Simulation summary

When K<sub>3</sub>Nd<sub>2</sub>SbTe<sub>6</sub> (space group C2/m, #12) is calculated with r2SCAN+rVV10 shifted to the HSE06 gap, the static refractive index n(0) is 2.80, the electronic dielectric constant is 7.81, the real refractive index (589 nm) is 3.37, the optical birefringence (λ → ∞) is 0.286, the birefringence Δn at 589 nm is 0.647 and the direct optical absorption onset E<sub>onset</sub> at 1 μm⁻¹ is 2.47 eV.

We ran r2SCAN meta-GGA on LiNb<sub>3</sub>O<sub>8</sub> (space group P2<sub>1</sub>/c, #14) and found that its B<sub>0</sub> is 106 GPa.

When La<sub>3</sub>Ru<sub>2</sub>Zn<sub>9</sub> (space group Immm, #71) is calculated with r2SCAN meta-GGA, the shortest Zn–Zn bond length is 2.54 Å, the nearest-neighbour Ru–Zn distance is 2.60 Å, the nearest-neighbour La–Ru distance is 2.89 Å and the nearest-neighbour La–Zn distance is 3.08 Å.

We ran r2SCAN shifted to the HSE06 gap on La<sub>2</sub>TaO<sub>4</sub>Cl<sub>3</sub> (space group Pmmn, #59) and found that its direct optical absorption onset E<sub>onset</sub> at 1 μm⁻¹ is 5.63 eV, its computed absorption threshold measured from the band-gap energy is 0.32 eV, its direct optical absorption onset E<sub>onset</sub> at 10 μm⁻¹ is 6.04 eV, its direct-transition absorption coefficient α(589 nm) is 0.00 per μm and its ideal PCE at 0.5 μm absorber thickness (direct transitions only) is 0.0 %.